Calculated properties

monoclinic Y$_{3}$BiTe$_{3}$ (P2$_{1}$/m, #11) was studied in r²SCAN+rVV10, where its net spin moment equals 0.00 μB/atom.